Calculations on interstitial O near the interface of amorphous HfO2 on amorphous InGaZn4O7 (3.1 Å into the amorphous InGaZn4O7 from interface 1, bonded to 1 Ga + 1 In + 2 Zn at charge 0, bonded to 1 Ga + 1 In + 2 Zn at charge -2) with HISS (remark: one site in one model; includes a wider rearrangement of the stack; the same calculation in HSE06 missed its lab check) yield an effective correlation energy U (charge -1) of -0.77 eV.
With hybrid DFT (HSE06), we obtain for a-Al2O3/a-InGaZnO4 interface with a nearby oxygen vacancy (layer: amorphous InGaZnO4, distance from interface 2: 5.1 Å, bonded atoms: 2 In + 2 Zn) (remark: one site in one model; includes a wider rearrangement of the stack; not converged with the cell's size; a lower structure may be missing; this method missed its lab check) an effective correlation energy U (charge +1) of -1.32 eV.
Calculations on O interstitial in amorphous Ga2O3 (site optimized at q = 0 to a peroxide unit, with Ga neighbors 1.95 and 2.10 Å from one O and 1.93 and 2.01 Å from the other) with hybrid DFT (HSE06) (remark: a learned potential made the glass; not checked against measurements, and a related check on crystals missed; a single hole may be bound too weakly; one site in one model) yield an effective correlation energy U of 0.01 eV.
Calculations on interstitial molecular O2 in amorphous indium gallium oxide (In:Ga = 1:1) (mean over sites beside voids) with HSE06 (relaxed in HSE06) (remark: a learned potential made the glass; not checked against measurements, and a related check on crystals missed) yield an effective correlation energy U of 0.20 eV.
With HISS, we obtain for interstitial hydrogen close to the interface between pseudomorphic Al0.25Ga0.75As and GaAs(001) (5.6 Å into the Al0.25Ga0.75As from interface 1, bonded to 1 As + 1 Ga at charge +1, bonded to 1 Al at charge -1) (remark: one site in one model; the same calculation in HSE06 missed its lab check) an effective correlation energy U (charge 0) of -0.97 eV.
With DFT (r2SCAN), we obtain for H_i close to the Ge(001)–GeO2 boundary (depth of 0.8 Å in amorphous GeO2 from interface 1, 1 O neighbor(s) in charge state +1, 1 O neighbor(s) in charge state -1) (remark: one site in one model; includes a wider rearrangement of the stack; the H stays a proton, with its electrons on the stack's own atoms; the same calculation in HSE06 missed its lab check) an effective correlation energy U (charge 0) of -0.34 eV.
With DFT (r2SCAN), we obtain for interstitial oxygen in low-density amorphous InGaZnO4 (5.24 g/cm³) (site hosting a peroxide anion at net defect charge 0, cation–O distances 1.93 Å (Ga) and 2.28 Å (In) for one atom, 1.96 Å (Zn) and 2.22 Å (In) for the other) (remark: a learned potential made the glass; not checked against measurements, and a related check on crystals missed; a single hole may be bound too weakly; one site in one model; a lower form of another sort isn't counted) an effective correlation energy U of -0.39 eV.
With HISS, we obtain for near-interface V_N, Si3N4 on the polar faces of GaN (interface 2 between GaN (N face, (000-1)) and amorphous Si3N4, 4.0 Å into the Si3N4, 3 Si nearest neighbours) (remark: one site in one model; not converged with the cell's size; the same calculation in HSE06 missed its lab check) an effective correlation energy U (charge +2) of -1.14 eV.
With DFT (r2SCAN), we obtain for near-interfacial nitrogen vacancy in the Si3N4/Si(111) system (5.1 Å deep in the a-Si3N4 layer measured from interface 2, bonded to 3 Si) (remark: one site in one model; not converged with the cell's size; the same calculation in HSE06 missed its lab check) an effective correlation energy U (charge 0) of -1.22 eV.
With hybrid DFT (HSE06), we obtain for a-Al2O3/a-SiO2 interface with a nearby oxygen vacancy (3.1 Å deep in the a-SiO2 layer measured from interface 1, bonded to 2 Si) (remark: one site in one model; includes a wider rearrangement of the stack; this method missed its lab check) an effective correlation energy U (charge +1) of -1.47 eV.
Calculations on O interstitial in amorphous Ga-Zn-O (Ga:Zn = 5:1) (at a site where it rests at charge 0 as a peroxide ion, with O bonded to Ga at 1.82 Å, and O bonded to Zn at 1.92 Å, Ga at 1.92 Å) with HSE06 (relaxed in HSE06) (remark: a learned potential made the glass; not checked against measurements, and a related check on crystals missed; one site in one model) yield an effective correlation energy U of -0.27 eV.
With DFT (r2SCAN), we obtain for N_O in amorphous In-Zn oxide (In:Zn = 1:5) (in place of an O atom that was bonded to four Zn atoms at 1.94, 1.96, 1.96 and 2.03 Å) (remark: a learned potential made the glass; not checked against measurements, and a related check on crystals missed; a single hole may be bound too weakly; one site in one model) an effective correlation energy U of 0.50 eV.
With hybrid DFT (HSE06), we obtain for N on O's site in amorphous Ga-Zn oxide (Ga:Zn = 1:1) (at an O site originally bonded to Ga at 1.83 Å, Zn at 1.97 Å, Zn at 2.07 Å, Zn at 2.31 Å) (remark: a learned potential made the glass; not checked against measurements, and a related check on crystals missed; a single hole may be bound too weakly; one site in one model) an effective correlation energy U of 0.25 eV.
Calculations on N_O in amorphous In-Ga oxide (In:Ga = 1:5) (at an O position whose bonds measured 1.85 and 1.86 Å to Ga and 2.18 Å to In before the defect was introduced) with hybrid DFT (HSE06) (remark: a learned potential made the glass; not checked against measurements, and a related check on crystals missed; a single hole may be bound too weakly; one site in one model) yield an effective correlation energy U of 0.05 eV.
With HSE06 (relaxed in HSE06), we obtain for N_O in amorphous Ga-Zn oxide (Ga:Zn = 1:2) (oxygen position formerly bound to one gallium (1.92 Å) and three zinc atoms (1.96, 1.99, 2.09 Å)) (remark: a learned potential made the glass; not checked against measurements, and a related check on crystals missed; one site in one model) an effective correlation energy U of -0.34 eV.
With TASK, we obtain for near-interfacial nitrogen vacancy in the Al2O3/GaN(0001) system (0.9 Å inside GaN from its N-polar (000-1) interface with Al2O3 (interface 2), bonded to 1 Al and 3 Ga) (remark: one site in one model; the same calculation in HSE06 missed its lab check) an effective correlation energy U (charge +1) of 2.84 eV and an effective correlation energy U (charge 0) of 0.51 eV.
Calculations on O interstitial in amorphous In-Zn-O (In:Zn = 1:1) (at a site where it rests at charge 0 as a peroxide ion, with O bonded to In at 2.19 Å, In at 2.23 Å, In at 2.30 Å, and O bonded to Zn at 1.99 Å, In at 2.27 Å) with hybrid DFT (HSE06) (remark: a learned potential made the glass; not checked against measurements, and a related check on crystals missed; a single hole may be bound too weakly; one site in one model; includes a lasting rearrangement of the glass) yield an effective correlation energy U of -0.84 eV.
Calculations on a Si vacancy near the interface of SiO2 on 4H-SiC(11-20) (6.8 Å past interface 2 into 4H-SiC, position bonded to 4 carbon atoms) with hybrid DFT (HSE06) (remark: one site in one model; this method missed its lab check) yield an effective correlation energy U (charge -2) of 0.31 eV and an effective correlation energy U (charge -3) of 0.49 eV.
With hybrid DFT (HSE06), we obtain for a Si dangling bond (backed by three Si, a centre of the Pb family) near the interface of SiO2 on Si(001) under 1.5% biaxial tension (0.9 Å into the Si from interface 1) (remark: one site in one model; this method failed its lab check) an effective correlation energy U (charge 0) of 0.90 eV.
Calculations on interstitial oxygen in amorphous indium gallium zinc oxide (In:Ga:Zn = 2:1:3) (where, in charge state 0, a peroxide bond joins an O lying 2.09 and 2.19 Å from two In atoms to an O lying 2.20 Å from In and 2.24 Å from Zn) with hybrid DFT (HSE06) (remark: a learned potential made the glass; not checked against measurements, and a related check on crystals missed; a single hole may be bound too weakly; one site in one model) yield an effective correlation energy U of -0.32 eV.
Calculations on interstitial oxygen in amorphous indium gallium zinc oxide (In:Ga:Zn = 2:1:2) (local structure when q = 0: peroxide unit, one O bound to Zn/In at 1.95/2.14 Å, the other to In/In at 2.17/2.34 Å) with HSE06 (relaxed in HSE06) (remark: a learned potential made the glass; not checked against measurements, and a related check on crystals missed; one site in one model) yield an effective correlation energy U of -0.83 eV.
With TASK, we obtain for a missing N atom near the SiO2-on-Si3N4 interface (2.4 Å deep in the a-Si3N4 layer measured from interface 2, bonded to 3 Si) (remark: one site in one model; the same calculation in HSE06 missed its lab check) an effective correlation energy U (charge 0) of 0.42 eV.
Calculations on N_O in amorphous In-Zn oxide (In:Zn = 2:1) (O site originally coordinated by Zn (1.90 Å) and two In (2.05 and 2.08 Å)) with hybrid DFT (HSE06) (remark: a learned potential made the glass; not checked against measurements, and a related check on crystals missed; a single hole may be bound too weakly; one site in one model; includes a lasting rearrangement of the glass) yield an effective correlation energy U of -0.29 eV.
With DD-PBE0, we obtain for a single N-for-O substitution in an amorphous oxide with cation composition In:Ga:Zn = 3:1:1 (oxygen position formerly bound to one zinc (2.07 Å) and three indium atoms (2.12, 2.16, 2.22 Å)) (remark: a learned potential made the glass; not checked against measurements, and a related check on crystals missed; a single hole may be bound too weakly; one site in one model) an effective correlation energy U of -0.63 eV.